Calculations on the (S<sub>O</sub> + Sc<sub>Hf</sub>) complex in monoclinic HfO<sub>2</sub> (space group #14) (charge 0, spin 1/2, on the O site with 3 Hf at a mean 2.08 Å, about C1 symmetry, nucleus: S with 2 O at 2.35 to 2.62 Å, 1 Sc at 2.41 Å and 3 Hf at 2.44 to 2.85 Å, part of the defect and with the most spin) with HSE06 (remark: this charge is never the stable one; the isotropic part lacks core polarization) yield a ³³S principal hyperfine coupling constant of smallest magnitude of -23.1 MHz, a sulfur-33 hyperfine interaction principal value of second-largest magnitude of -23.8 MHz and a ³³S HFC tensor principal component (largest in magnitude) of 151 MHz.

Calculations on S on O's site next to a vacancy of Ga in β-Ga2O3 (space group C2/m) (charge 0, spin 1/2, on the Ga site with 4 O at a mean 1.84 Å and the O site with 3 Ga at a mean 1.87 Å, about C1 symmetry, nucleus: S with 1 O at 1.60 Å and 1 Ga at 2.30 Å, part of the defect and with the most spin) with HSE06 (remark: a lower, rearranged state exists; the isotropic part lacks core polarization) yield a ³³S principal hyperfine coupling constant of smallest magnitude of 54.2 MHz, a sulfur-33 hyperfine interaction principal value of second-largest magnitude of 60.5 MHz and a ³³S HFC tensor principal component (largest in magnitude) of 245 MHz.